KB2PO6 (Cc), gap: HSE06, wavelength: 250, thickness: 500
functional: r2SCAN+rVV10 with independent particles and HSE06's gap, where absorption reaches 1 per μm
remark: 0.64 eV above the gap
photon energy at which absorption reaches 1 per μm: 8.16 eV

InPd₂Y₂ (No. 127)
functional: r2SCAN
density: 7.63 g/cm³
energy above competing phases: -12 meV/atom
cohesive energy: 4.69 eV/atom
states at Fermi level: 0.51 per eV per atom

C2H (R-3m)
functional: DD-RSH-CAM
calculated excess of the least direct gap over the band gap by DD-RSH-CAM: 0.00 eV

Au₂BiHgTl₂ (No. 160)
functional: r2SCAN
net magnetic moment: 0.00 μB per atom

BaAl2TeI6 (P1)
functional: r2SCAN+rVV10
volume: 46.7 Å³ per atom

Ga₃SiTeZr (No. 129)
functional: r2SCAN
formation energy: -0.33 eV per atom

Be₃NiPd₂ (No. 123)
functional: r2SCAN
resistivity at 300 K: 8.0 μΩ cm

BaGaSi (P-6m2)
functional: r2SCAN+rVV10
formation energy: -0.57 eV per atom

BFO₃Zr (No. 11)
functional: HSE06
calculated band gap: 5.40 eV

Hg₂NaSr (No. 38)
functional: r2SCAN
net magnetic moment: 0.00 μB per atom

AgAuI₄K₂ (No. 42)
functional: r2SCAN+rVV10
volume: 37.9 Å³ per atom

In₂NaPd (No. 123)
functional: r2SCAN+rVV10
formation energy: -0.23 eV per atom